DFT results

crystal & space group & case & theory & remark & substitution energy E$_{sub}$ [eV] \\
\hline
TiWSi & Pnma & Mg$_{Ti}$ center, 1 in 8 & GGA-PBEsol & - & 1.89 \\
CsCl-type PdIn & - & Sc$_{In}$ center, 1 in 16 & WC & doubtful: it includes the strain energy of another functional's geometry & -1.47 \\